Computed values

At the HSE06+D3(BJ)//r²SCAN+rVV10 level, a 6-atom Mo cluster on α-cristobalite SiO2(101) with 4.9 Cl per nm² (lowest form found, unreacted with the surface) (remark: the same calculation in r2SCAN+rVV10 missed its lab check; rests on an intact structure that is metastable against reacting with the surface) shows an energy released per atom when isolated adatoms aggregate into the cluster (positive if exothermic) of 2.21 eV, an Eb = (E_slab + n E_atom − E_cluster/slab)/n of 2.61 eV and a reaction energy for dissociation into adsorbed fragments of 4 and 2 atoms of 3.80 eV. According to rev-vdW-DF2, a 6-atom molybdenum cluster supported on β-Si3N4(10-10) bearing 4.5 NH2 and 4.5 NH per square nanometre (lowest form found, unreacted with the surface) (remark: the same calculation in r2SCAN+rVV10 missed its lab check; may include a change of the surface itself; a lower flat form between the capping groups may have been missed; rests on an intact structure that is metastable against reacting with the surface; a cluster changed between flat and heaped in this method) has an energy released per atom when isolated adatoms aggregate into the cluster (positive if exothermic) of 3.57 eV, an energy required to detach a single atom from the cluster onto the bare surface as an isolated adatom of 4.94 eV, a reaction energy for dissociation into adsorbed fragments of 4 and 2 atoms of 4.46 eV and a reaction energy for dissociation into adsorbed fragments of 3 and 3 atoms of 5.80 eV. At the DFT-PBEsol level, Rh(111)-supported Co3 cluster (lowest form found, unreacted with the surface) (remark: the same calculation in r2SCAN+rVV10 missed its lab check) shows an energy released per atom when isolated adatoms aggregate into the cluster (positive if exothermic) of 0.48 eV, an energy required to detach a single atom from the cluster onto the bare surface as an isolated adatom of 1.01 eV, a formation energy per metal atom (reference: bulk metal) of 0.94 eV and an Eb = (E_slab + n E_atom − E_cluster/slab)/n of 4.88 eV. At the RPBE level, Cu(111)-supported Mo6 cluster (lowest form found, unreacted with the surface) (remark: the same calculation in r2SCAN+rVV10 missed its lab check; a larger cell may hold a lower, longer shape; rests on an intact structure that is metastable against reacting with the surface) shows an energy released per atom when isolated adatoms aggregate into the cluster (positive if exothermic) of 1.89 eV, an energy required to detach a single atom from the cluster onto the bare surface as an isolated adatom of 2.76 eV, a formation energy per metal atom (reference: bulk metal) of 1.73 eV, an Eb = (E_slab + n E_atom − E_cluster/slab)/n of 3.92 eV, a reaction energy for dissociation into adsorbed fragments of 4 and 2 atoms of 1.78 eV and a reaction energy for dissociation into adsorbed fragments of 3 and 3 atoms of 1.73 eV. At the rev-vdW-DF2 level, a 5-atom Zn cluster on Si(111), with one H on each top Si atom (lowest form found, unreacted with the surface) (remark: the same calculation in r2SCAN+rVV10 missed its lab check) shows an energy released per atom when isolated adatoms aggregate into the cluster (positive if exothermic) of 0.15 eV, an energy required to detach a single atom from the cluster onto the bare surface as an isolated adatom of 0.16 eV, a formation energy per metal atom (reference: bulk metal) of 0.85 eV, an Eb = (E_slab + n E_atom − E_cluster/slab)/n of 0.25 eV and a reaction energy for dissociation into adsorbed fragments of 3 and 2 atoms of 0.40 eV. At the DFT-PBEsol level, In_3 on O-terminated TiN(111), O filling every site of the next N layer (lowest form found, unreacted with the surface) (remark: the same calculation in r2SCAN+rVV10 missed its lab check; an idealized termination) shows an energy released per atom when isolated adatoms aggregate into the cluster (positive if exothermic) of -0.19 eV, an energy required to detach a single atom from the cluster onto the bare surface as an isolated adatom of -0.31 eV and an Eb = (E_slab + n E_atom − E_cluster/slab)/n of 2.55 eV. At the DFT-PBEsol level, Ru(0001)-supported Mo3 cluster (lowest form found, unreacted with the surface) (remark: the same calculation in r2SCAN+rVV10 missed its lab check) shows an energy released per atom when isolated adatoms aggregate into the cluster (positive if exothermic) of 0.05 eV, an energy required to detach a single atom from the cluster onto the bare surface as an isolated adatom of 0.30 eV, a formation energy per metal atom (reference: bulk metal) of 0.97 eV and an Eb = (E_slab + n E_atom − E_cluster/slab)/n of 6.15 eV. At the DFT-PBEsol level, Pd3 cluster adsorbed on clean alpha-Al2O3(0001) (lowest form found, unreacted with the surface) (remark: the same calculation in r2SCAN+rVV10 missed its lab check; the flat form isn't level) shows an energy released per atom when isolated adatoms aggregate into the cluster (positive if exothermic) of 0.73 eV, an energy required to detach a single atom from the cluster onto the bare surface as an isolated adatom of 1.34 eV, a formation energy per metal atom (reference: bulk metal) of 2.01 eV and an Eb = (E_slab + n E_atom − E_cluster/slab)/n of 2.43 eV. According to DFT-PBEsol, the clean distorted cubic TaN(100) surface with an adsorbed Cu_2 cluster (lowest form found, unreacted with the surface) (remark: the same calculation in r2SCAN+rVV10 missed its lab check; a soft, vacancy-free slab, unlike the real crystal) has an energy released per atom when isolated adatoms aggregate into the cluster (positive if exothermic) of 0.48 eV, an energy required to detach a single atom from the cluster onto the bare surface as an isolated adatom of 0.96 eV, a formation energy per metal atom (reference: bulk metal) of 1.21 eV and an Eb = (E_slab + n E_atom − E_cluster/slab)/n of 2.87 eV. At the r²SCAN+rVV10 level, a 2-atom Ru cluster on the bare m-ZrO2(-111) surface (lowest form found, unreacted with the surface) (remark: this method missed its lab check; rests on an intact structure that is metastable against reacting with the surface) shows an energy released per atom when isolated adatoms aggregate into the cluster (positive if exothermic) of 0.78 eV and an energy required to detach a single atom from the cluster onto the bare surface as an isolated adatom of 1.56 eV. According to RPBE, a 3-atom Ir cluster on the bare TaC(100) surface (lowest form found, unreacted with the surface) (remark: the same calculation in r2SCAN+rVV10 missed its lab check) has an energy released per atom when isolated adatoms aggregate into the cluster (positive if exothermic) of 0.58 eV, an energy required to detach a single atom from the cluster onto the bare surface as an isolated adatom of 0.89 eV, a formation energy per metal atom (reference: bulk metal) of 0.96 eV and an Eb = (E_slab + n E_atom − E_cluster/slab)/n of 5.57 eV. At the r²SCAN+rVV10 level, a 2-atom Bi cluster on bare NiSi(010), in the setting Pnma, whose b is the shortest axis (lowest form found, including any reaction with the surface) (remark: this method missed its lab check; may include a change of the surface itself; it reacts with the surface, and a lower structure may well be missing; the thin slab distorts; the surface is metastable, as it has a lower form) shows an energy released per atom when isolated adatoms aggregate into the cluster (positive if exothermic) of 0.05 eV and an Eb = (E_slab + n E_atom − E_cluster/slab)/n of 3.52 eV. At the HSE06+D3(BJ)//r²SCAN+rVV10 level, a 4-atom Pd cluster on the bare AlN(10-10) surface (lowest form found, unreacted with the surface) (remark: the same calculation in r2SCAN+rVV10 missed its lab check) shows an energy released per atom when isolated adatoms aggregate into the cluster (positive if exothermic) of 0.27 eV, an Eb = (E_slab + n E_atom − E_cluster/slab)/n of 3.00 eV and a reaction energy for dissociation into adsorbed fragments of 2 and 2 atoms of 0.63 eV. According to r²SCAN+rVV10, Ta(110)-supported Ir2 cluster (lowest form found, unreacted with the surface) (remark: this method missed its lab check) has an energy released per atom when isolated adatoms aggregate into the cluster (positive if exothermic) of -0.18 eV, an energy required to detach a single atom from the cluster onto the bare surface as an isolated adatom of -0.36 eV, a formation energy per metal atom (reference: bulk metal) of -0.67 eV and an Eb = (E_slab + n E_atom − E_cluster/slab)/n of 8.25 eV. According to DFT-PBEsol, graphene with an adsorbed Al_2 cluster (lowest form found, unreacted with the surface) (remark: the same calculation in r2SCAN+rVV10 missed its lab check) has an energy released per atom when isolated adatoms aggregate into the cluster (positive if exothermic) of 0.03 eV, an energy required to detach a single atom from the cluster onto the bare surface as an isolated adatom of 0.07 eV, a formation energy per metal atom (reference: bulk metal) of 2.51 eV and an Eb = (E_slab + n E_atom − E_cluster/slab)/n of 1.30 eV. At the HSE06+D3(BJ)//r²SCAN+rVV10 level, a 6-atom niobium nucleus on the surface of monolayer MoS2 (lowest form found, unreacted with the surface) (remark: the same calculation in r2SCAN+rVV10 missed its lab check) shows an energy released per atom when isolated adatoms aggregate into the cluster (positive if exothermic) of 1.91 eV and an Eb = (E_slab + n E_atom − E_cluster/slab)/n of 4.77 eV.